Simulation summary

Compound, Case, Functional, Remark, "Solute segregation energy, referenced to a substitutional site in bulk Cu (negative values favour segregation) [eV]"
Co at a Σ = 13 (431)[-111] symmetric tilt GB in face-centred cubic Cu, "segregation site: most open Cu, boundary area per solute atom = 0.98 nm²", DFT-r2SCAN, this method missed its lab check, 0.01